Computed values

Ag3Cd3Sn2 (Pmm2), +0.75% shear strain between [001] and [100] by DFT (PBEsol) → mean distance to the nearest neighbour 2.900 Å, shortest distance from Sn to its first shell of neighbours 3.004 Å, longest distance from Sn to its first shell of neighbours 3.463 Å
titanium molybdenum rhenium sulfide TiMo2ReS8 (P-6m2), [11-20], [1-100] shear strain component = +4.5% by rev-vdW-DF2 → mean distance to the nearest neighbour 2.399 Å, shortest distance from Re to its first shell of neighbours 2.381 Å, longest distance from Re to its first shell of neighbours 2.399 Å
murashkoite (FeP), under biaxial strain of +4.5% in the (001) plane, other dimensions fixed by DFT (PBEsol) → mean distance to the nearest neighbour 2.246 Å, shortest distance from P to its first shell of neighbours 2.246 Å, longest distance from P to its first shell of neighbours 2.711 Å
bismuth iridium niobium sulfide BiIr2NbS8 (Pmn21), under biaxial strain of +2% in the (001) plane, other dimensions fixed by r²SCAN+D3(BJ) → mean distance to the nearest neighbour 2.425 Å, shortest distance from S to its first shell of neighbours 2.311 Å, longest distance from S to its first shell of neighbours 2.678 Å